Task: estimate the r2SCAN+rVV10 result for a surface Si atom (bonded to 2 Si and 4 Ti, and to Ti of the adsorbate; 0.1 Å below the adsorbate-free surface's top heavy atom) beside reacted TiCp(NMe2)3 (split into C6H18N3Ti (on Si and Ti) and C5H5 (on Ti)) on bare C54-TiSi2(001) (coverage 0.64 per nm²) (remark: the thin slab distorts; the surface is metastable, as it has a lower form; other products may be lower).
Answer: shortest bond length Si-Si 2.44 Å, longest bond length Si-Si 2.56 Å, shortest bond length Si-Ti 2.57 Å, longest bond length Si-Ti 2.79 Å and bond length Si-Ti (to the adsorbate) 2.72 Å